Computed values

a 2-atom Re cluster on β-Si3N4(10-10) with 4.5 NH2 and 4.5 NH per nm², unreacted with the surface | r2SCAN+rVV10 (remark: this method missed its lab check; may include a change of the surface itself; the flat form isn't level) | E(heaped or upright) − E(flat-lying) 0.21 eV
Ru_4 adsorbed on TMS-functionalized α-cristobalite SiO₂(101) (2.4 O-TMS and 2.4 OH groups per nm²), unreacted with the surface | HSE06+D3(BJ)//r2SCAN+rVV10 (remark: the same calculation in r2SCAN+rVV10 missed its lab check; may include a change of the surface itself; an atom lies within the surface; the flat form isn't level) | E(heaped or upright) − E(flat-lying) -0.02 eV
cluster of 2 Zn atoms on the 2×1-reconstructed Si(100) surface with one H adsorbed on each dimer atom, unreacted with the surface | r2SCAN+rVV10 (remark: this method missed its lab check) | E(heaped or upright) − E(flat-lying) 0.13 eV
W_3 cluster supported on bare rutile TiO₂(110), unreacted with the surface | DFT-PBEsol (remark: the same calculation in r2SCAN+rVV10 missed its lab check; rests on an intact structure that is metastable against reacting with the surface; depends on the slab's thickness) | E(heaped or upright) − E(flat-lying) -0.01 eV